[optB88-vdW//rev-vdW-DF2] AlCl₃* + CuCl* -> AlCl₄* + Cu* on Al/Cu-terminated θ CuAl₂ (101) (remark: this method puts whole depositions too far uphill): reaction energy E_rxn, non-interacting separate adsorbates = 0.33 eV